Simulation summary

Crystal  Symmetry  Method  Result
orthorhombic Ba2PtS3  Immm  r²SCAN+rVV10  avg. Im ε_inter for λ from 800 to 2500 nm 1.2
orthorhombic Sc2TiO5  Cmc2_1  r2SCAN meta-GGA  band gap pressure coefficient 12.0 meV/GPa; computed bandgap volume deformation potential αV -2.07 eV; computed logarithmic volume derivative of the minimum direct bandgap -2.05 eV; bulk modulus −V(∂P/∂V) 173 GPa
cubic K2FeIrO6  Fm-3m  r²SCAN+U  Fe 3d PDOS at EF (states/eV/Fe atom) 0.080; Ir 5d PDOS at EF (states/eV/Ir atom) 1.40; O 2p PDOS at EF (states/eV/O atom) 0.43
orthorhombic Fr2Ag2TiSe4  C222  r²SCAN+rVV10 shifted to the HSE06 gap  zero-frequency electronic refractive index 2.34; clamped-ion dielectric permittivity ε(∞) 5.46; refractive index at a wavelength of 589 nm 2.54; birefringence in the long-wavelength limit 0.068; birefringence (λ = 589 nm) 0.087; absorption threshold for vertical transitions at α = 1 μm⁻¹ 2.73 eV
monoclinic YIrF7  P2_1/c  r2SCAN meta-GGA  shear modulus G 31.2 GPa; E-modulus 78.9 GPa; lateral contraction ratio ν 0.26; ρ 5.40 g/cm^3; bulk modulus −V(∂P/∂V) 53.9 GPa; universal elastic anisotropy (AU) 2.4
monoclinic TlPbMnCl5  C2/c  r²SCAN+U+rVV10  valence-band separation Ev1 − Ev2 within the VBM spin channel 0.08 eV
orthorhombic Bi3B5O12  Pnma  HSE06 hybrid DFT  computed energy gap 4.70 eV
monoclinic EuYF5  C2/c  HSE06 hybrid DFT  computed energy gap 3.65 eV
cubic Fe15Co  Pm-3m  r2SCAN meta-GGA  CIELAB lightness L* 77; a* 0.00; CIELAB b* 2; C* value in CIELAB color space 2
orthorhombic Zr11Ni4Au9  Cmmm  r2SCAN meta-GGA  heat of formation -0.58 eV/atom
monoclinic Sr2YScSe4  P2/m  r²SCAN+rVV10  reflectance trough wavelength 540 nm; reflectance at the dip minimum 6 %
tetragonal Ba2Au4Sn3Ge  P-4m2  r2SCAN meta-GGA  mean atoms-in-molecules (AIM) basin volume for Ba 26.8 Å3; mean atoms-in-molecules (AIM) basin volume for Au 27.3 Å3; mean atoms-in-molecules (AIM) basin volume for Sn 23.7 Å3; mean atoms-in-molecules (AIM) basin volume for Ge 21.6 Å3